Computed values

| compound | symmetry | system | method | remark | result |
|---|---|---|---|---|---|
| gaseous SiCl4 | - | name: silicon tetrachloride | ωB97M-V//ωB97X-D3(BJ) | - | E(cation//cation) − E(cation//neutral) -0.56 eV |
| quartz (SiO<sub>2</sub>) | P3<sub>2</sub>21 | nearest-neighbor As<sub>Si</sub>–F<sub>i</sub> pair, charge -1, spin 1/2, about C1 symmetry, nucleus: O with 1 Si at 1.60 Å and 1 As at 1.86 Å, 1.86 Å from the atom with the most spin | DD-PBE0 on HSE06 geometries | this charge is never the stable one | isotropic hyperfine interaction with the oxygen-17 nucleus -83.2 MHz; anisotropic part b of the ¹⁷O hyperfine interaction (A∥ = a<sub>iso</sub> + 2b) -21.9 MHz; nuclear quadrupole coupling constant of ¹⁷O -6.33 MHz; net unpaired spin inside the atomic Voronoi polyhedron 0.129 electrons |